Formula & Space group & Case & Functional & Remark & top zone-centre optical mode [1/cm] \\
\hline
cubic intermetallic Cd$_{3}$In & #221 & biaxially strained by +2.4% in the (001) plane, cell otherwise fixed & WC & without LO-TO splitting & 124 \\
Pb4S2SeTe & P3m1 & - & GGA-PBEsol & without LO-TO splitting & 195 \\
CaLaN & P4/nmm & - & SevenNet-0 (machine-learned potential) & doubtful: it relaxed to a cell whose proportions differ from the given one's by over 8%; without LO-TO splitting & 355 \\
orthorhombic iridium copper oxide (IrCuO$_{4}$) & #65 & - & GGA-PBEsol & doubtful; without LO-TO splitting & 695 \\